DFT results

Calculations on an O atom (bonded to 2 In and 1 Zn; 3.59 Å from the defect) at an O vacancy holding one H (charge +1; as H on metal; the missing O was bonded to 2 Ga and 1 Zn; nearest metals Zn at 2.0 Å, Ga at 2.5 Å, Ga at 3.3 Å, In at 3.6 Å and In at 3.7 Å) in amorphous InGaZnO4 with a low mass density of 4.75 g cm⁻³ with HSE06 on r2SCAN geometries (remark: such values missed their lab check; a learned potential made the glass; includes a lasting rearrangement of the glass) yield a ¹⁷O NMR quadrupolar coupling parameter C_Q of 5.74 MHz.